Simulation summary

Au (Fm$\bar{3}$m, no. 225), freestanding [100]-oriented nanowire, 1.32 nm in diameter,, 32 atoms in one repeat length by PBEsol on rescaled r2SCAN geometries (remark: this method missed its lab check on elements' work functions) -> work function Φ 5.10 eV
cyclo[C(CH$_{2}$CH$_{3}$)(SiCl)CHCHCHCH]* → cyclo[C(CH$_{2}$CH$_{3}$)(Si)CHCHCHCH]* + Cl* on Ni/Si-terminated NiSi(111) by RPBE//rev-vdW-DF2 (remark: not checked against measurements; the surface itself rearranges) -> energy of reaction with all species adsorbed separately -0.35 eV
TiSi$_{2}$ (Fddd, no. 70), O_Si at the (001) stacking fault, fault vector 1/4[110], cell axes ordered b < a < c by r2SCAN meta-GGA (remark: not checked against measurements; the reference site may not be converged; a lower structure may be missing) -> ΔE$_{seg}$ (site adjacent to the fault plane, nearest position, negative = segregation favored) -0.214 eV
Ir (Fm$\bar{3}$m, no. 225), random distribution of P on the Ir sublattice, concentration of 2.9 per 100 host sites by GGA-PBEsol -> volumetric mass density 22.1 g/cm³, ΔV/V$_{0}$ vs. the defect-free crystal with equal site count (uncertainty ≥ 0.5 percentage points) -0.1 %
hexagonal Laves phase LuOs$_{2}$ by r2SCAN meta-GGA (remark: not checked against measurements) -> ρ₀λ product along a (constant mean free path approximation) 15.8 ×10⁻¹⁶ Ω m², resistivity–mean free path product for transport along c, constant-λ approximation 6.37 ×10⁻¹⁶ Ω m², ρλ averaged over directions at constant λ 10.6 ×10⁻¹⁶ Ω m²
amorphous In-Ga-Zn oxide (In:Ga:Zn = 2:3:1), O atom (bonded to 2 Ga and 1 Zn; to 2 Ga and 2 Zn without the defect; 3.21 Å from the defect) at an O vacancy (charge +2; the missing O was bonded to 1 In, 2 Ga and 1 Zn; nearest metals Ga at 1.9 Å, Ga at 2.2 Å, Zn at 2.3 Å, In at 2.7 Å and Ga at 3.0 Å) by r2SCAN meta-GGA (remark: not checked against measurements; a learned potential made the glass; without the cell's charged background, about 0.2 eV higher per unit of positive charge; with the core hole its sign may differ) -> initial-state oxygen 1s core-electron binding energy minus its mean value in the film without defects 0.46 eV, O 1s BE shift (initial state only, same atom, defective minus pristine) -0.26 eV
single Nb atom on freestanding monolayer 1H-MoS$_{2}$ with a V_Mo defect, adatom binding site, substrate supercell of 80 atoms by HSE06+rVV10 on r2SCAN+rVV10 geometries -> highest occupied molecular orbital (HOMO) energy with respect to the vacuum on the atom's side of the sheet -6.38 eV, ε$_{LUMO}$ relative to E$_{vac}$ on the atom's side -6.00 eV
a free-standing (010) film of 6 cation layers cut from antipolar orthorhombic (Pbca) HfO2, indexed on a 10.0 × 5.2 × 5.0 Å cell, at +1.5% biaxial strain, bare by r2SCAN+rVV10 (remark: not checked against measurements) -> normal stress along the film's 5.12 Å in-plane cell edge for bulk material under identical strain (compression negative) 6.83 GPa, yy component of the bulk stress tensor at equal strain (x along the 5.12 Å cell vector, z along the film normal, positive for tension) 6.29 GPa, magnitude of the in-plane shearing stress parallel to the cell's 5.12 Å side in a bulk crystal under identical strain 0.00 GPa, in-plane surface stress τ in the direction of the 5.12 Å cell vector (positive in tension) -5.13 N/m, in-plane surface stress normal to the 5.12 Å lattice vector (positive = tensile) -3.51 N/m, magnitude of the surface shear stress along the 5.12 Å cell edge 1.45 N/m
F/Si(110) at a coverage of one F on every top-layer Si atom, etch step (*Si)(*SiF)SiF2 + HF(g) → (*Si)SiF3 + *SiHF (HF breaking the Si-Si chain bond; once the site has reacted with 1 F2), cell area 1.25 nm² by HSE06-D3(BJ)//r2SCAN+rVV10 (remark: not checked against measurements) -> reactant adsorption energy (negative if bound) -0.21 eV, product energy relative to the separated reactants -0.91 eV
zinc blende SiGe, V$_\text{Si}$, ordered alloy, ground-state structure in each charge state by HSE06 hybrid DFT (remark: the spin is unsure; a charge isn't stable at this strain; not checked against measurements) -> (+1/0) charge transition level above the VBM at -1% strain under uniaxial stress along [110], most favorable defect orientation -0.054 eV
InGaZnO$_{4}$ (amorphous, low density, 5.24 g/cm³), O atom (bonded to 1 In and 2 Ga; 3.73 Å from the defect) at an O vacancy (charge 0; the missing O was bonded to 1 In, 1 Ga and 2 Zn; nearest metals Ga at 1.5 Å, In at 1.9 Å, Zn at 2.4 Å, Zn at 2.5 Å and Zn at 3.6 Å) by LAK on r2SCAN geometries (remark: such values missed their lab check; a learned potential made the glass) -> ¹⁷O quadrupolar coupling constant C_Q 3.11 MHz
Ti$_{2}$Rh (I4/mmm, no. 139) by r2SCAN with spin–orbit coupling (remark: not checked against measurements) -> ballistic-limit conductance per cross-sectional area, current crossing the (001) plane 0.402 ×10¹⁵ S/m², ballistic-limit conductance per cross-sectional area, current crossing the (100) plane 0.583 ×10¹⁵ S/m², ballistic-limit conductance per cross-sectional area, current crossing the (110) plane 0.507 ×10¹⁵ S/m², ballistic-limit conductance per cross-sectional area, current crossing the (101) plane 0.563 ×10¹⁵ S/m², ballistic-limit conductance per cross-sectional area, current crossing the (111) plane 0.510 ×10¹⁵ S/m², orientation-averaged ballistic conductance per unit area 0.500 ×10¹⁵ S/m²
CsCl-type LiPd (Pm-3m), r2SCAN structure by r2SCAN meta-GGA -> ρλ at constant λ 10.3 ×10⁻¹⁶ Ω m²
β-Si$_{3}$N$_{4}$, P$_\text{Si}$-C$_\text{N}$ pair, charge +1, spin 1/2, on the N site with 3 Si at a mean 1.73 Å, about Cs symmetry, nucleus: N with 1 P at 1.66 Å and 2 Si at 1.78 Å, 2.77 Å from the atom with the most spin, mean of 2 alike by HSE06 hybrid DFT -> ¹⁴N A-tensor eigenvalue of smallest magnitude 2.24 MHz, ¹⁴N principal hyperfine coupling constant (middle by magnitude) 2.33 MHz, principal ¹⁴N hyperfine coupling constant of largest magnitude 6.12 MHz, core contribution to A$_{iso}$(¹⁴N) -0.99 MHz
MoO$_{2}$Br$_{2}$/Al(CH$_{3}$)$_{3}$ thermal ALD process for Mo on Mo(321), doses: 10 Pa for 2 s then 100 Pa for 10 s, with 5 s purges by a mean-field microkinetic model on RPBE//rev-vdW-DF2 (worse than guessing on published processes) (remark: this model missed its lab check; every site acts as a step edge in the model; saturation is unsure, as dense layers rebuild the surface; no growth of Mo, with solid C favoured; that may be false, as this functional puts deposition too far uphill) -> net growth per cycle of molybdenum at a deposition temperature of 100 °C 0.00 atoms/nm², net growth per cycle of molybdenum at a deposition temperature of 200 °C 0.00 atoms/nm²
α-Al$_{2}$O$_{3}$ (R$\bar{3}$c, no. 167), La$_\text{Al}$, charge 0, atom: O with 4 Al at 1.88 to 2.09 Å and 1 La at 2.85 Å, 2.9 Å from the defect by PBEsol ΔSCF on r2SCAN geometries (remark: such values missed their lab check) -> ΔE$_{B}$(O 1s) relative to the perfect crystal 0.09 eV
H-passivated Si(001)-(2×1) with a single C atom in the closest equivalent top-layer position that has no bond to the reaction site, reaction H* + H* → H2(g) (recombinative desorption) at the two atoms of one dimer (Si-H and Si-H), 2.36 nm² supercell by r2SCAN+rVV10 -> ΔZPE‡ -0.09 eV, zero-point correction to ΔE$_{rxn}$, to the separated products -0.16 eV
GaN, F$_\text{i}$-F$_\text{i}$ pair, charge -1, spin 1/2, about Cs symmetry, nucleus: F with 1 Ga at 1.92 Å, part of the defect, 2.28 Å from the atom with the most spin, mean of 2 alike by DD-PBE0 on HSE06 geometries -> Fermi contact hyperfine constant for ¹⁹F 137 MHz, ¹⁹F dipolar hyperfine coupling T (A∥ = A$_{iso}$ + 2T) 72.7 MHz, local spin population from Voronoi analysis 0.037 electrons
isolated neutral Ar–Rh atom pair, spin-polarized (unrestricted), lowest state found by scalar-relativistic LDA (remark: unlike r2SCAN's) -> twice the total spin projection (2S_z) at 0.25 Å 1, twice the total spin projection (2S_z) at 2.6 Å 1, twice the total spin projection (2S_z) at 2.8 Å 1, twice the total spin projection (2S_z) at 3 Å 1
O-site vacancy in amorphous quaternary In–Ga–Zn–O, In:Ga:Zn = 5:1:3, 168-atom supercell, sample 6 by HISS + transition-state theory with r2SCAN prefactors (remark: a learned potential made the glass; not checked against measurements) -> E$_{a}$ of defect diffusion in charge state +2, 100–400 °C 1.56 eV, log10 of the Arrhenius prefactor of the diffusivity in cm²/s for charge +2 between 100 and 400 °C 0.4
HF adsorbed on bare tetragonal SrTiO3(001), TiO2-ended, coverage 0.83 per nm², reacted: split into F (on Ti) and H (on O), 1 F-H bond opened by RPBE-D3//r2SCAN+rVV10 (remark: not checked against measurements; the real surface's reconstruction is left out; other products may be lower) -> reaction energy for chemisorption from the gas, with reaction at the surface (negative = exothermic) -1.88 eV
the product complex of the gas-phase ligand exchange RhCl(CO)2 + AlH3 → RhH(CO)2 + AlH2Cl, singlet by PBE0-D3(BJ)//ωB97X-D3(BJ) (remark: not checked against measurements) -> ΔH_298 with respect to the isolated reactants -283.6 kJ/mol
Cu (Fm$\bar{3}$m, no. 225), C$_\text{i}$ migration, highest-energy TS for 3D migration, C neighbors: 6 Cu by r2SCAN meta-GGA (remark: rough, from a coarse k-mesh) -> relaxation volume 11.6 Å^3
a-InGaZnO (In:Ga:Zn = 1:3:2), O atom (bonded to 3 Ga at 1.84 to 1.91 Å), undefected host, quenched structure no. 2 by LAK on r2SCAN geometries (remark: such values missed their lab check; a learned potential made the glass) -> ¹⁷O quadrupolar coupling constant C_Q 4.81 MHz
an isolated pair of neutral Be and Cl atoms, lowest electronic state found by scalar-relativistic r2SCAN -> energy of the second-lowest electron configuration found relative to the lowest at r = 0.4 Å 0.57 eV, energy of the second-lowest electron configuration found relative to the lowest at r = 0.45 Å 0.65 eV, energy of the second-lowest electron configuration found relative to the lowest at r = 0.5 Å 0.60 eV, energy of the second-lowest electron configuration found relative to the lowest at r = 0.6 Å 0.08 eV
bare Ru(0001), reaction phenol → C6H5O* + H* (by C-H scission), 1.01 nm² cell, gas at 10 Pa by transition-state theory on optB88-vdW//r2SCAN+rVV10 (remark: r2SCAN+rVV10 missed its lab check on sticking probabilities; with estimated vibrations) -> decadic logarithm of the rate coefficient in s⁻¹ for reaction out of the adsorbed state at 250 °C 5.9
monoclinic Hf$_{0.5}$Zr$_{0.5}$O$_{2}$ (P21/c) alloyed with Sc and Ta at 12.5% and 12.5% of the metal sites, respectively, zero stress, one Hf$_{12}$Zr$_{12}$Sc$_{4}$Ta$_{4}$O$_{64}$ special quasirandom structure (SQS) by r2SCAN+rVV10 -> average Bader charge of Sc 2.12 e, average Bader charge of Hf 2.72 e, average Bader charge of Zr 2.68 e, average Bader charge of Ta 3.04 e, average Bader charge of O -1.34 e
F-doped silicon oxide (SiOF) with 7 at.% F (amorphous Si$_{36}$F$_{8}$O$_{68}$ model), reaction Si-O + HF → Si-F + H-O of one molecule with one Si-O bond, prior to gas exposure, at one typical 1.62 Å bond between the Si to be attacked (bound to 4 O) and the leaving O (bound to 2 Si, bond angle 142°) by r2SCAN+rVV10 (remark: the glass is a bond-switching model) -> net atomic charge on the attacked Si (Bader) 3.28 e, Bader charge on the leaving O atom -1.63 e
methylated a-SiO$_{2}$ (SiOCH model) with 2.8 Si-CH$_{3}$ and 1.4 OH per nm², reaction O-H* + Ti(NMe2)4 → O-Ti(NMe2)3* + HNMe2 (Ti(NMe2)4 = tetrakis(dimethylamido)titanium), surface cell area 1.45 nm² by ωB97M-V//r2SCAN+rVV10 (remark: not checked against measurements; one patch of a glass that a learned potential made; the slab may have a lower form) -> ΔE$_{r}$ for forming the adsorbed products from the non-interacting reactants -1.90 eV, ΔE$_{rxn}$ (separated reactants → separated products) -1.49 eV, reaction energy for desorption of the gaseous product 0.41 eV
CH$_{3}$OH_ads on platinum (111) by rev-vdW-DF2 -> change in zero-point energy upon adsorption 0.05 eV, net atoms-in-molecules (AIM) charge of the adsorbate 0.11 e, work function change upon adsorption at one adsorbate per 1.29 nm² -0.69 eV, ω$_{max}$ of the adsorbate (harmonic) 3567 cm⁻¹
gas-phase reaction SiMe(NMe2)3 → Si(NMe2)3 + Me by a collision-limit estimate on ωB97M-V//PBE0-D3(BJ) (remark: not checked against measurements) -> log10 of the upper limit to the high-pressure-limit rate constant (s⁻¹) at 200 °C -24.6, log10 of the upper limit to the high-pressure-limit rate constant (s⁻¹) at 300 °C -17.0, log10 of the upper limit to the high-pressure-limit rate constant (s⁻¹) at 400 °C -11.6
a rearranged form of fluorinated β-Ga2O3(010), with terminal F and bridging F, after adsorbing 4.4 HF per nm², 1.37 nm² cell by r2SCAN+rVV10 (remark: a rebuilt layer, which a real surface needn't reach; from a provisional projection) -> mean pre-modification ICOHP of the unbroken back bonds to Ga for a lifted surface O atom that binds 2 added H -5.70 eV, average ICOHP(O–Ga) after modification over the back bonds that remain intact for a lifted surface O bound to 2 added H -4.87 eV